With HSE, we obtain for the W monovacancy in 4% biaxially tensile-strained freestanding single-layer 2H-WSe2 (remark: such sites, shapes and spins missed their lab check) a total spin magnetisation (q = 0) of 0.0 μB and a total spin magnetisation (q = -1) of 1 μB. With TASK on r²SCAN geometries, we obtain for InGaZnO4:Nb (R3m) at a doping concentration of 7.7×10²⁰ cm⁻³ (6.25% of Ga replaced) (crystal with Ga and Zn in separate layers, periodic array of neutral dopants, at the undoped r2SCAN lattice, site symmetry m, no spin-orbit coupling) (remark: not checked against measurements; another form is close in energy, and other methods may prefer it) a mean energy of the lowest majority-spin Nb d level in the conduction band (above the valence band edge) of 3.08 eV, a bottom of the lowest majority-spin Nb d level in the conduction band (above the valence band edge) of 3.08 eV, a top of the lowest majority-spin Nb d level in the conduction band (above the valence band edge) of 3.08 eV, a degree of filling of the lowest majority-spin niobium d impurity level in the conduction band of 100 % and a share on Nb of the lowest majority-spin Nb d level in the conduction band of 76 %. With r²SCAN + T-matrix and Boltzmann transport, we obtain for Mg on In's site in zinc-blende InP (F-43m) (charge -1, no free-carrier scattering, 1e20 defects/cm³) (remark: this method missed its lab check on dopants that give free carriers; the defect's scattering is probably a little low; the change in the bonds probably reaches beyond the atoms calculated) a mean phonon-defect scattering rate τ⁻¹ at a frequency of 0.5 THz of 0.042 ns⁻¹, a mean phonon-defect scattering rate τ⁻¹ at a frequency of 1 THz of 0.74 ns⁻¹, a mean phonon-defect scattering rate τ⁻¹ at a frequency of 1.5 THz of 5.5 ns⁻¹, a mean phonon-defect scattering rate τ⁻¹ at a frequency of 2 THz of 25 ns⁻¹ and a mean phonon-defect scattering rate τ⁻¹ at a frequency of 3 THz of 100 ns⁻¹. Calculations on the reaction Co* + 2 Cl* + 2 CO(g) → Co vacancy + CoCl2(CO)2(g) at a top Co atom (originally bonded to 5 Cl) on (10-14) CoCl2 surface (1.49 nm² cell) with rev-vdW-DF2//r²SCAN+rVV10 (remark: not checked against measurements; another spin state is close in energy) yield a net reaction energy per atom removed of -0.21 eV. Calculations on an O vacancy near the interface of SiO2 on a Si0.75Ge0.25(001) layer strained to the Si lattice (1.8 Å into the amorphous SiO2 from interface 1) with HISS (remark: one site in one model; shallow levels aren't counted) yield a sole stable charge state within the Si0.75Ge0.25 band gap of 0.00 e. Calculations on the decomposition of surface-bound C2H5 to surface-bound CH3 and CH2 on silicon-terminated Mo5Si3(110) with r²SCAN+rVV10//rev-vdW-DF2 (remark: the same calculation in rev-vdW-DF2 missed its lab check) yield a reaction barrier measured from the adsorbed reactant of 2.28 eV. Calculations on the reaction Mo(NMe2)4 → C8H23MoN4* + H* (by C-H scission; Mo(NMe2)4 = tetrakis(dimethylamido)molybdenum) at a full inhibitor layer of aniline (bound by aniline → C6H6N* + ½ H2; 2.6 per nm²), less one molecule per cell, on clean Mo(110) surface (1.54 nm² cell) with rev-vdW-DF2//r²SCAN+rVV10 (remark: not checked against measurements) yield an apparent barrier (transition state vs. separated reactants) of -0.24 eV, a shift of the transition-state energy by the inhibitor, inhibited less uninhibited surface, each at its best site of 3.30 eV and an E(adsorbed products) − E(separated reactants) of -1.29 eV. With RPBE ΔSCF on r²SCAN+rVV10 geometries, we obtain for a C atom (in C4H10Ga; bonded to 2 H, C and Ga; one of 2 alike) of reacted GaEt3 (split into C4H10Ga (on Al and Ni) and C2H5 (on Al and Ni)) on clean NiAl(110) surface (coverage 1.08 per nm²) (remark: its lab check passed, but had no case like this; other products may be lower) a BE(C 1s) relative to the Fermi edge with single-line experimental calibration of 283.44 eV.